β-Si3N4(0001) covered with NH2 (6.0 nm⁻²) and NH (6.0 nm⁻²), band of the C-C stretch of CH bonded to two C and Ru (mixed with the bend of CH bonded to two C and Ru; the higher in wavenumber of 2 such; one mode per cell) at the reacting site after the step Ru(chd)(CO)3 → Ru(chd)(CO)2* + CO (chd = 1,3-cyclohexadiene), 1.5 nm² cell
functional: rev-vdW-DF2
remark: not checked against measurements; the product may have lower forms
infrared intensity (per cell, field normal to the surface): 2.1 km/mol

(0001)-oriented α-Al2O3 with a hydroxylated surface (15.3 bridging OH sites/nm²), band of the bend of OH bonded to two Al (mixed with the bend of OH bonded to two Al and Mo; the highest in wavenumber of 7 such; one mode per cell) at the reacting site before the step O-H* + (O)2MoF4* → (O)3MoF3* + HF (earlier: MoF6 binds at O-H and loses F as HF, then the grafted group loses F as HF to another O-H), 1.4 nm² cell
functional: rev-vdW-DF2
remark: not checked against measurements
infrared intensity (per cell, field normal to the surface): 0.7 km/mol

Q³ α-cristobalite SiO2(101) surface (4.9 SiOH nm⁻²), band of the B-O stretch of O bonded to B and Hf (mixed with the B-O stretch of O bonded to B and Si; one mode per cell) at the reacting site after the step B-O-H* + Hf(NMe2)4 → B-O-Hf(NMe2)3* + HNMe2 (earlier: BCl3 binds at O-H and loses Cl as HCl, then H2O replaces the grafted group's Cl with OH, releasing HCl (twice)), 1.6 nm² cell
functional: r2SCAN+rVV10
remark: not checked against measurements; the product may have lower forms
infrared intensity (per cell, field normal to the surface): 160 km/mol

p(2×2)-O on Ir(111) at a quarter monolayer in fcc hollows, band of the bend of CH bonded to two C and Ru (mixed with the C-C stretch of CH bonded to two C and Ru; the 4th highest in wavenumber of 6 such; 2 modes per cell) at the reacting site after the step RuCp2 → Ru(C5H5)* + C5H5*, 1.0 nm² cell
functional: r2SCAN+rVV10
remark: not checked against measurements; the product may have lower forms
infrared intensity (per cell, field normal to the surface): 1.2 km/mol